amorphous InGaZnO4 of low density (4.75 g/cm³), O atom (bonded to 2 Ga and 1 Zn; 3.11 Å from the defect) at an O vacancy holding two H (charge +2; as one H on metal and a hydroxyl; the missing O was bonded to 2 In and 1 Zn; nearest metals In at 2.0 Å, Zn at 2.5 Å, Zn at 2.8 Å, Zn at 3.7 Å and Ga at 4.0 Å) by HSE06 on r²SCAN geometries (remark: such values missed their lab check; a learned potential made the glass; includes a lasting rearrangement of the glass) -> quadrupole coupling C_Q of ¹⁷O -4.62 MHz
amorphous phase of In-Ga-Zn-O with 10:1:1 cation stoichiometry, O atom (bonded to 2 In and 1 Ga; 3.92 Å from the defect) at an O vacancy (charge +2; the missing O was bonded to 4 In; nearest metals In at 2.2 Å, In at 2.5 Å, In at 2.6 Å, In at 2.6 Å and In at 3.7 Å) by HSE06 on r²SCAN geometries (remark: such values missed their lab check; a learned potential made the glass) -> quadrupole coupling C_Q of ¹⁷O 2.79 MHz
amorphous phase of In-Ga-Zn-O with 2:2:1 cation stoichiometry, O atom (bonded to 3 In; 2.54 Å from the defect) at interstitial H (charge -1; as H on metal; nearest metals Ga at 1.8 Å, In at 2.0 Å, In at 2.7 Å, In at 3.0 Å and Ga at 3.0 Å) by r²SCAN (remark: such values missed their lab check; a learned potential made the glass; usually not the lowest form at this charge; the sign means little, as η is near 1) -> quadrupole coupling C_Q of ¹⁷O -4.02 MHz, field-gradient asymmetry η 0.96
amorphous phase of In-Ga-Zn-O with 5:1:3 cation stoichiometry, O atom (bonded to 4 In; 3.41 Å from the defect) at an O vacancy holding one H (charge +1; as H on metal; the missing O was bonded to 2 In, 1 Ga and 1 Zn; nearest metals In at 2.0 Å, In at 2.2 Å, Zn at 2.5 Å, Ga at 2.8 Å and Zn at 3.6 Å) by r²SCAN (remark: such values missed their lab check; a learned potential made the glass; the structure isn't a minimum in HSE06) -> quadrupole coupling C_Q of ¹⁷O -0.97 MHz, field-gradient asymmetry η 0.45
amorphous ternary oxide containing gallium and zinc in a mole ratio of 1 to 1, O atom (bonded to 1 Ga and 2 Zn; 2.69 Å from the defect) at an O vacancy holding one H (charge -1; as H on metal; the missing O was bonded to 2 Ga and 2 Zn; nearest metals Ga at 1.3 Å, Zn at 1.8 Å, Zn at 2.1 Å, Zn at 3.2 Å and Zn at 3.4 Å) by HSE06 on r²SCAN geometries (remark: such values missed their lab check; a learned potential made the glass; metals trap two of the electrons, and in HSE06 such forms are almost never as stable as charge +1) -> quadrupole coupling C_Q of ¹⁷O 4.93 MHz
amorphous phase of In-Ga-Zn-O with 3:1:2 cation stoichiometry, O atom (bonded to 1 In, 2 Ga and 1 Zn; 3.18 Å from the defect) at an O vacancy holding one H (charge +1; as H on metal; the missing O was bonded to 2 In, 1 Ga and 1 Zn; nearest metals Zn at 1.8 Å, In at 2.0 Å, In at 2.1 Å, Ga at 2.8 Å and Ga at 3.5 Å) by LAK on r²SCAN geometries (remark: such values missed their lab check; a learned potential made the glass; the sign means little, as η is near 1) -> quadrupole coupling C_Q of ¹⁷O 3.63 MHz
amorphous phase of In-Ga-Zn-O with 4:2:3 cation stoichiometry, O atom (bonded to 2 In and 2 Zn; 3.61 Å from the defect) at interstitial H (charge +1; as a hydroxyl; nearest metals Zn at 2.5 Å, Zn at 2.7 Å, Zn at 2.8 Å, In at 2.9 Å and Ga at 3.6 Å) by LAK on r²SCAN geometries (remark: such values missed their lab check; a learned potential made the glass) -> quadrupole coupling C_Q of ¹⁷O -2.70 MHz
amorphous In-Ga-Zn oxide (In:Ga:Zn = 3:1:1), O atom (bonded to 3 Ga; 1.79 Å from the defect) at interstitial H (charge -1; as a hydroxyl; nearest metals Zn at 2.3 Å, Zn at 2.4 Å, Ga at 2.5 Å, Ga at 2.6 Å and In at 2.6 Å) by HSE06 on r²SCAN geometries (remark: such values missed their lab check; a learned potential made the glass; it may ionize in a larger cell; metals trap two of the electrons, and in HSE06 such forms are almost never as stable as charge +1) -> quadrupole coupling C_Q of ¹⁷O 4.78 MHz
amorphous phase of In-Ga-Zn-O with 1:3:2 cation stoichiometry, O atom (bonded to 1 In, 1 Ga and 1 Zn; to 1 In, 1 Ga and 2 Zn without the defect; 2.54 Å from the defect) at an O vacancy (charge 0; the missing O was bonded to 1 In, 1 Ga and 2 Zn; nearest metals Ga at 1.4 Å, Zn at 1.4 Å, In at 2.5 Å, Zn at 2.7 Å and Zn at 3.4 Å) by HSE06 on r²SCAN geometries (remark: such values missed their lab check; a learned potential made the glass) -> quadrupole coupling C_Q of ¹⁷O 3.86 MHz
amorphous phase of In-Ga-Zn-O with 2:1:1 cation stoichiometry, O atom (bonded to 2 In and 1 Zn at 1.94 to 2.09 Å), defect-free, quenched sample 5 by r²SCAN with semicore states (remark: such values missed their lab check; a learned potential made the glass) -> quadrupole coupling C_Q of ¹⁷O 4.50 MHz
amorphous ternary oxide containing indium and zinc in a mole ratio of 1 to 1, O atom (bonded to 3 In; to 3 In and 1 Zn without the defect; 2.98 Å from the defect) at an O vacancy holding one H (charge -1; as H on metal; the missing O was bonded to 2 In and 1 Zn; nearest metals In at 1.6 Å, In at 1.8 Å, Zn at 2.3 Å, In at 3.2 Å and In at 3.3 Å) by HSE06 on r²SCAN geometries (remark: such values missed their lab check; a learned potential made the glass; the structure isn't a minimum in HSE06; it may ionize in a larger cell; metals trap two of the electrons, and in HSE06 such forms are almost never as stable as charge +1) -> quadrupole coupling C_Q of ¹⁷O 4.89 MHz
amorphous phase of In-Ga-Zn-O with 1:2:1 cation stoichiometry, O atom (bonded to 1 In and 2 Ga; 3.26 Å from the defect) at an O vacancy (charge 0; the missing O was bonded to 1 In, 2 Ga and 1 Zn; nearest metals Ga at 1.6 Å, In at 1.6 Å, Zn at 1.9 Å, Ga at 3.2 Å and Ga at 3.2 Å) by HSE06 on r²SCAN geometries (remark: such values missed their lab check; a learned potential made the glass; includes a lasting rearrangement of the glass) -> quadrupole coupling C_Q of ¹⁷O 5.86 MHz
amorphous Ga2O3 (a-Ga2O3), O atom (bonded to 3 Ga at 1.86 to 1.91 Å) (the higher in coupling of 2 such), defect-free, quenched sample 2 by r²SCAN (remark: such values missed their lab check; a learned potential made the glass) -> quadrupole coupling C_Q of ¹⁷O 6.01 MHz, field-gradient asymmetry η 0.23
amorphous In-Ga-Zn oxide (In:Ga:Zn = 1:4:1), O atom (bonded to 3 Ga; 2.25 Å from the defect) at interstitial H (charge +1; as a hydroxyl; nearest metals Ga at 2.3 Å, Zn at 2.5 Å, Ga at 2.5 Å, Ga at 2.5 Å and Zn at 2.8 Å) by LAK on r²SCAN geometries (remark: such values missed their lab check; a learned potential made the glass) -> quadrupole coupling C_Q of ¹⁷O 3.72 MHz
amorphous phase of In-Ga-Zn-O with 2:1:2 cation stoichiometry, O atom (bonded to 1 In, 1 Ga and 2 Zn; 3.40 Å from the defect) at an O vacancy (charge 0; the missing O was bonded to 1 In, 1 Ga and 1 Zn; nearest metals Ga at 1.5 Å, Zn at 1.6 Å, In at 2.2 Å, Zn at 3.3 Å and Zn at 3.4 Å) by LAK on r²SCAN geometries (remark: such values missed their lab check; a learned potential made the glass) -> quadrupole coupling C_Q of ¹⁷O 1.61 MHz
amorphous phase of In-Ga-Zn-O with 1:1:2 cation stoichiometry, O atom (bonded to 1 In, 1 Ga and 2 Zn at 1.87 to 2.27 Å), defect-free, quenched sample 1 by HSE06 on r²SCAN geometries (remark: such values missed their lab check; a learned potential made the glass) -> quadrupole coupling C_Q of ¹⁷O -2.51 MHz